r2SCAN meta-GGA predicts that a LaNi₂Ga(10-10) slab in #194 (14.4 Å film) has an average nearest-neighbor distance of 2.494 Å, a separation of the film's two opposite outermost atomic planes of 13.01 Å and a smallest interatomic separation of 2.357 Å.
HSE06 hybrid DFT gives a MgCdSSe(100) slab in #31 (10.4 Å film) an average nearest-neighbor distance of 2.475 Å, a separation of the film's two opposite outermost atomic planes of 8.964 Å and a smallest interatomic separation of 2.362 Å.